chalcopyrite ZnGeAs2 [I-42d], Sn substituting for Ge, 1 in 8 by r2SCAN -> substitution energy -0.01 eV
trigonal Al$_{2}$InAs$_{2}$Sb [P3m1, trigonal], neutral Sb monovacancy (next to 4 In), 48-atom simulation cell by PBEsol (remark: doubtful: the moment doesn't fit the electron count, so bands are partly filled on this k-mesh) -> net spin moment of the cell 0.719 μB, largest spin moment on one atom 0.078 μB
cubic Ir$_{2}$La [Fd-3m, cubic] by HSE06 -> density of states within about 0.4 eV of the Fermi level 0.459 states/eV per atom
tetragonal SnTa$_{8}$ [I4/mmm, tetragonal], (110) surface plane, t$_{film}$ = 13.9 Å by HSE06 -> density of states within about 0.2 eV of the Fermi level 0.730 states/eV per atom
GeS2 [I-42d], Mn substituting for Ge, 1 in 10 by HSE12s -> calculated widest gap near the Fermi level 1.669 eV, calculated gap between filled and empty levels 0.205 eV, net spin moment of the cell 3 μB, largest spin moment on one atom 3.818 μB [lab value: undoped GeS2 (amorphous, glass): optical gap = 3.2 eV (approximate)]
Mg2ScCd [I4/mmm] by LAK -> density of states within about 0.4 eV of the Fermi level 0.470 states/eV per atom
rhombohedral Ni$_{4}$CaO$_{8}$ [R-3m, rhombohedral] by r2SCAN -> largest spin moment on one atom 1.685 μB
monoclinic WTa$_{3}$S$_{7}$Se [Cm, monoclinic], Cl at the S position (site 2 of 7), site fraction 1/21 by HSE12s+SOC -> density of states within about 0.4 eV of the Fermi level 0.392 states/eV per atom
orthorhombic Al$_{6}$PtRh$_{5}$ [Cmmm, orthorhombic], neutral Rh monovacancy (site 3 of 3), 36-atom simulation cell, with respect to the elemental phases by LAK (remark: doubtful: it includes the strain energy of another functional's geometry) -> defect formation energy 1.75 eV
trigonal Al$_{3}$Cu$_{2}$ [P-3m1, trigonal], (11-20) surface plane, t$_{film}$ = 6.1 Å by r²SCAN+D4 (remark: doubtful) -> density of states within about 0.2 eV of the Fermi level 0.237 states/eV per atom
monoclinic CdGePAs [C2, monoclinic], Sb at the Ge position, site fraction 1/10 by MS-B86bl (remark: doubtful: it includes the strain energy of another functional's geometry) -> substitution energy 1.13 eV
orthorhombic Cu$_{3}$PtLa$_{2}$ [Fmmm, orthorhombic], Au at the Pt position, site fraction 1/6 by r²SCAN+SOC (remark: doubtful: it includes the strain energy of another functional's geometry) -> substitution energy 0.50 eV
M-type lutetium tantalate [C2/c, monoclinic], Nb at the Lu position, site fraction 1/4 by r2SCAN -> calculated widest gap near the Fermi level 2.964 eV, calculated gap between filled and empty levels 0.745 eV
orthorhombic AgAu$_{2}$Pd$_{5}$ [Pbam, orthorhombic], neutral Pd monovacancy (site 2 of 3), 32-atom simulation cell by WC -> density of states within about 0.4 eV of the Fermi level 1.110 states/eV per atom
Sn$_{2}$Al$_{3}$PtCa$_{3}$, (10-10)-oriented film, ~12 Å thick, indexed on the ordered crystal's axes, outermost Ca replaced by Sr by PBEsol -> work function 2.86 eV
orthorhombic Pd$_{2}$BaP$_{2}$ [Cmme, orthorhombic], Ni at the Pd position (4-fold site), site fraction 1/12 by HSE06 (remark: doubtful: the cell isn't fully relaxed) -> substitution energy 0.39 eV
tetragonal rubidium aluminate [I-42d, tetragonal], (110) surface plane, t$_{film}$ = 4.0 Å by HSE06 -> ionization potential 5.40 eV
triclinic thallium antimony sulfide, As at the S position (site 4 of 4), site fraction 1/16 by PBEsol (remark: doubtful) -> net spin moment of the cell 0.143 μB, largest spin moment on one atom 0.034 μB
AlTaTi, (10-10)-oriented film, approximately 8 Å thick, with In on the outermost Al sites by mBEEF -> calculated band gap 0.00 eV
rhombohedral Ir$_{4}$SbAs$_{3}$S$_{4}$ [R3, rhombohedral] by TASK -> calculated band gap 1.98 eV
rhombohedral Al$_{6}$BP$_{7}$ [R3m, rhombohedral], neutral P monovacancy (site 4 of 7), 56-atom simulation cell by SCAN+rVV10 (remark: doubtful) -> net spin moment of the cell 1 μB
Pd2Ga2Al, (10-10) film, about 11 Å thick (on the ordered crystal's own axes), with Tl for the outermost Ga by HSEsol -> work function 4.16 eV
trigonal Pd$_{2}$LaBaSb$_{2}$ [P-3m1, trigonal], (11-20) surface plane, t$_{film}$ = 6.8 Å by PBEsol -> density of states within about 0.2 eV of the Fermi level 0.834 states/eV per atom
tetragonal Cu$_{2}$AgSbS$_{4}$ [I-42m, tetragonal], neutral Cu self-interstitial, 32-atom simulation cell, with respect to the elemental phases by HSE06 (remark: doubtful: it includes the strain energy of another functional's geometry) -> defect formation energy 1.32 eV
tetragonal AgCuAl₂Te₄(100) surface [No. 121], film thickness 9.1 Å by PBEsol -> surface energy 0.81 J/m²
cubic IrFeV$_{6}$ [Pm-3, cubic], neutral Ir-on-Fe antisite defect, 32-atom simulation cell, with respect to the elemental phases by PET-OMat-S (machine-learned potential) -> defect formation energy -1.35 eV
L12 GaFe$_{3}$ [Pm-3m, cubic], W at the Ga position, site fraction 1/8 by PBEsol+DMFT -> largest lasting moment of a d shell in the paramagnet 1.788 μB, largest instantaneous moment of a d shell 2.322 μB
monoclinic GaAu$_{2}$Te$_{3}$ [Cc, monoclinic], I at the Te position (site 3 of 3), site fraction 1/18 by PBEsol -> substitution energy -0.15 eV
tetragonal PdNb$_{2}$ [P4/nmm, tetragonal], Ta at the Nb position (next to 13 Nb and 1 Pd), site fraction 1/16 by rev-vdW-DF2 -> density of states within about 0.4 eV of the Fermi level 0.836 states/eV per atom
orthorhombic ordered Nb$_{3}$Al$_{0.5}$Ga$_{0.5}$C [Amm2, orthorhombic] by SOGGA (remark: doubtful: it includes the strain energy of another functional's geometry) -> energy of mixing from Nb3GaC and Nb3AlC in the Cmcm structure -0.099 meV/atom
tetragonal Zn$_{4}$AgAu$_{5}$ [P4/mmm, tetragonal], (110) surface plane, t$_{film}$ = 4.3 Å by r2SCAN -> surface energy 0.85 J/m²
tetragonal Ga$_{10}$PdLa$_{2}$ [I4/mmm, tetragonal], (101) surface plane, t$_{film}$ = 8.6 Å by HSE06 -> calculated band gap 0.00 eV